Compound, Case, Method, Remark, Result
"O vacancy with extra NH, near the a-SiO2/a-InGaZnO4 interface", "d_int = 6.4 Å (in a-InGaZnO4, from interface #1)", HISS, one site in one model; a metastable level in HSE06; the passivant doesn't stay bonded at the defect; a nearby site is lower; a lower state of another sort isn't counted; includes a wider rearrangement of the stack; an unsure charge correction; the same calculation in HSE06 missed its lab check, (+6/+5) charge transition level above the VBM of amorphous InGaZnO4 2.04 eV
indium substituting for hafnium near the interface of amorphous HfO2 on amorphous InGaZnO4, "1.5 Å deep in the a-HfO2 layer measured from interface 1, bonded to 6 O", HISS, one site in one model; a metastable level in HSE06; includes a wider rearrangement of the stack; involves a charge at which the stack's own anions bond to each other; not converged with the cell's size; the same calculation in HSE06 missed its lab check, (+1/0) charge transition level above the VBM of amorphous InGaZnO4 3.00 eV
N-decorated O vacancy near the interface of amorphous Al2O3 on amorphous InGaZnO4, "d_int = 2.0 Å (in a-Al2O3, from interface #1)", HISS, one site in one model; a metastable level in HSE06; the defect moves or rebonds away from this site; includes a wider rearrangement of the stack; an unsure charge correction; the same calculation in HSE06 missed its lab check, (+4/+3) charge transition level above the VBM of amorphous InGaZnO4 3.22 eV